According to r²SCAN+rVV10 shifted to the HSE06 gap, Ba3 S6 U1 Zr1 [R$\bar{3}$c, #167] has a RI (long-wavelength limit) of 3.21, an electronic part of the relative permittivity (ε$_{el}$) of 10.3, a refractive index at 589 nm of 2.02, a long-wavelength Δn of 1.235, a refractive-index anisotropy at 589 nm of 0.763 and a direct optical absorption onset E$_{onset}$ at 1 μm⁻¹ of 0.87 eV.

At the r²SCAN+rVV10 shifted to the HSE06 gap level, C8H13ClN2O4Pd [P21/m] shows a RI (long-wavelength limit) of 1.66, an electronic part of the relative permittivity (ε$_{el}$) of 2.74, a refractive index at 589 nm of 1.68, a long-wavelength Δn of 0.176, a refractive-index anisotropy at 589 nm of 0.192 and an Abbe coefficient of 40.